Calculated properties

Task: estimate the r²SCAN+D3(BJ) result for the (110) surface of Hf5In3 (P4/mmm) (6.5 Å film).
Answer: electron work function 3.98 eV

Task: estimate the DFT (PBEsol) result for the BeOsSi (100) surface (I4mm, #107) (thickness t = 8.9 Å).
Answer: electron work function 4.59 eV

Task: estimate the DFT (r2SCAN) result for the (001) surface of WNiSi (Pnma) (6.9 Å film).
Answer: electron work function 4.44 eV

Task: estimate the DFT (PBEsol) result for the La3Sb (311) surface (Pm-3m, #221) (thickness t = 8.9 Å).
Answer: electron work function 2.85 eV

Q: What does DFT (r2SCAN) give for the In2GeSTe2 (110) surface (I4mm, #107) (thickness t = 5.9 Å)?
A: The electron work function is 4.07 eV.

Task: estimate the DFT (r2SCAN) result for the CaIr2Zn4 (101) surface (I4/mmm, #139) (thickness t = 12.3 Å).
Answer: electron work function 4.81 eV

Q: What does DFT (PBEsol) give for the C14 Mg2Lu (10-10) surface (thickness t = 10.2 Å)?
A: The electron work function is 3.52 eV.

Task: estimate the DFT (r2SCAN) result for the BaMgSnAs2 (100) surface (Cmc2_1, #36) (thickness t = 6.8 Å).
Answer: electron work function 3.46 eV

Task: estimate the DFT (r2SCAN) result for the LaNiGe (100) surface (P4/nmm, #129) (thickness t = 6.3 Å).
Answer: electron work function 2.63 eV

Q: What does DFT (r2SCAN) give for the HfZrTi2N4 (110) surface (P4mm, #99) (thickness t = 6.6 Å)?
A: The electron work function is 2.31 eV.

Task: estimate the DFT (PBEsol) result for the (100) surface of LaAuAgGe2 (I-4m2) (6.5 Å film).
Answer: electron work function 4.01 eV

Q: What does r²SCAN+D3(BJ)-ATM give for the NbPdSi (010) surface (Pnma, #62) (thickness t = 9.4 Å)?
A: The electron work function is 4.42 eV.